Simulation summary

r²SCAN predicts that the (001) surface of K2MgF4 in I4/mmm has a VBM depth below vacuum of 6.72 eV.
r²SCAN predicts that the (001) facet of Ba3Cl2In2O5 in No. 139 has a VBM depth below vacuum of 5.67 eV.
r²SCAN gives the (010) facet of HgIn4Se3 in No. 31 a VBM depth below vacuum of 4.16 eV.
r²SCAN predicts that the (010) surface of Mg2IrO4 in C2221 has a VBM depth below vacuum of 4.59 eV.
r²SCAN gives the (100) facet of Li2O4W(IV) a VBM depth below vacuum of 5.97 eV.
r2SCAN+U gives the (100) surface of NiGeO2 in P21/c a VBM depth below vacuum of 5.88 eV.
r2SCAN+rVV10 predicts that the (10-14) surface of NaHoTe2 in R-3m (remark: 4f levels left out) has a VBM depth below vacuum of 5.06 eV.
r²SCAN gives the (10-1) facet of LaNb3O9 in No. 11 a VBM depth below vacuum of 7.12 eV.
r²SCAN gives the (001) facet of CaF10Ti2 in No. 12 a VBM depth below vacuum of 10.16 eV.
r2SCAN+rVV10 gives the (100) facet of ordered GeTe0.5S0.5 in No. 11 a VBM depth below vacuum of 4.67 eV.
r²SCAN predicts that the (010) facet of CsCuSe3Zr in No. 63 has a VBM depth below vacuum of 1.57 eV.
r²SCAN gives the (10-10) facet of Cu18O36Sc17Ti in No. 164 a VBM depth below vacuum of 3.47 eV.
r²SCAN gives the (010) facet of InNa3S3 in No. 15 a VBM depth below vacuum of 4.84 eV.
r²SCAN gives the (021) facet of CrO24Sc7Y8 in No. 2 a VBM depth below vacuum of 4.91 eV.
r²SCAN gives the (10-1) facet of GeS4Sr2 in No. 11 a VBM depth below vacuum of 4.58 eV.
r2SCAN+rVV10 gives the (100) facet of BaSm2Te4 in No. 62 (remark: 4f levels left out) a VBM depth below vacuum of 4.64 eV.
r2SCAN+rVV10 predicts that the (11-1) facet of O8P4 in No. 15 has a VBM depth below vacuum of 7.45 eV.
r2SCAN+rVV10 predicts that the (010) facet of Ba2N3Ta in No. 15 has a VBM depth below vacuum of 2.26 eV.
r²SCAN gives the (001) facet of F4HgRb2 in No. 139 a VBM depth below vacuum of 5.40 eV.
r²SCAN gives the (110) facet of GaO in No. 44 a VBM depth below vacuum of 5.81 eV.
r2SCAN+rVV10 predicts that the (010) facet of Ag2GePbSe4 in No. 23 has a VBM depth below vacuum of 5.37 eV.
r2SCAN+U predicts that the (100) surface of ZnNiGeO4 in Pnma has a VBM depth below vacuum of 6.00 eV.
r2SCAN+rVV10 predicts that the (110) surface of Mg2TeO5 in Cmcm has a VBM depth below vacuum of 7.10 eV.
r²SCAN gives the (100) facet of cubic O3PbZr a VBM depth below vacuum of 5.48 eV.